Calculated properties

K2Ni3F9 (Cmmm) | r²SCAN+U | highest magnetic moment on any atom: 1.61 μ_B | μ_0M_s: 0.32 T | magnitude of the spin polarisation P at the Fermi energy: 100 % | energy of the lowest non-ferromagnetic order relative to the ferromagnetic state: 15 meV per magnetic atom
(C₂H₂N₄)(Cl₂) (P1̄) | r²SCAN+D4 | cell volume per atom: 14.4 Å³/atom